Calculated properties

Calculations on SnPb3O6 in R3 with SevenNet-0 (machine-learned potential) yield a volume of 19 Å³ per atom. With DFT (PBEsol), we obtain for RhPtAl2 in Fm-3m a volume of 14 Å³ per atom.